Calculated properties

formula	case	theory	remark	result
bare Cu(111)	bis(cyclopentadienyl)dimethylhafnium adsorbed on a full inhibitor layer of acetylacetone (enol) (bound by Hacac → C5H7O2* + ½ H2; 2.7 per nm²), less one molecule per cell,, 1.48 nm² cell	transition-state theory on optB88-vdW//r2SCAN+rVV10	not checked against measurements; with estimated vibrations	Arrhenius Ea for molecular desorption at 250 °C 1.03 eV; base-10 logarithm of the rate constant for desorption of the intact molecule in s⁻¹ at 150 °C 5.5; base-10 logarithm of the rate constant for desorption of the intact molecule in s⁻¹ at 250 °C 7.9; base-10 logarithm of the rate constant for desorption of the intact molecule in s⁻¹ at 350 °C 9.5
clean (110) surface of tungsten	reaction C4H9S* → C4H9* + S* at a full inhibitor layer of butanethiol (bound by BuSH → C4H9S* + ½ H2; 6.1 per nm²), 1.48 nm² periodic slab model	RPBE//r2SCAN+rVV10	r2SCAN+rVV10 missed its lab check on layers' densities and losses	activation energy 0.59 eV
amorphous HfO2 with 6.7 OH per nm²	reaction OH* + BuSH → SBu* + H2O (BuSH = butanethiol), 1.19 nm² cell	ωB97M-V//r2SCAN+rVV10	not checked against measurements; one patch of a glass that a learned potential made	E(adsorbed products) − E(separated reactants) -1.11 eV; energy of the separated products relative to the separated reactants -0.11 eV; product desorption energy 1.00 eV
clean (0001) surface of ruthenium	reaction Hf(NMe2)4 → C8H23HfN4* + H* (by C-H scission; Hf(NMe2)4 = tetrakis(dimethylamido)hafnium) at a full inhibitor layer of octylphosphonic acid (bound by OctPO3H2 → PC8H18O3* + ½ H2; 5.7 per nm²), less one molecule per cell,, 1.57 nm² periodic slab model	optB88-vdW//r2SCAN+rVV10	not checked against measurements; from a constrained structure, not a true saddle; the reference layer relaxed to a lower form	ETS relative to the separated reactants 5.89 eV; energy barrier with respect to the adsorbed state 6.91 eV; increase in TS energy caused by the inhibitor, relative to the uninhibited surface, each at its best site 8.62 eV
pristine TiN(100)	reaction [C6H6N]* + LaCp3 → C5H5* + [C6H6N]La(C5H5)2 (LaCp3 = tris(cyclopentadienyl)lanthanum) at a full inhibitor layer of aniline (bound by aniline → C6H6N* + ½ H2; 4.5 per nm²), 1.78 nm² periodic slab model	rev-vdW-DF2//r2SCAN+rVV10	not checked against measurements; an inhibitor lifts off the surface, over an unknown barrier; from a constrained structure, not a true saddle; its electronic state is in doubt	ETS relative to the separated reactants 2.47 eV; energy barrier with respect to the adsorbed state 3.16 eV
amorphous SiO2 with 4.1 OH per nm²	H2 adsorbed on a full inhibitor layer of butanoic acid (bound by nPrCOOH + OH* → C4H7O2* + H2O; 3.4 per nm²), 1.45 nm² cell	transition-state theory on ωB97M-V//r2SCAN+rVV10	r2SCAN+rVV10 missed its lab check on layers' densities and losses; one patch of a glass that a learned potential made; the slab has a lower form	Arrhenius Ea for molecular desorption at 250 °C 0.04 eV; base-10 logarithm of the rate constant for desorption of the intact molecule in s⁻¹ at 150 °C 12.3; base-10 logarithm of the rate constant for desorption of the intact molecule in s⁻¹ at 250 °C 12.4; base-10 logarithm of the rate constant for desorption of the intact molecule in s⁻¹ at 350 °C 12.5; base-10 logarithm of the rate constant for desorption of the intact molecule in s⁻¹ at 450 °C 12.5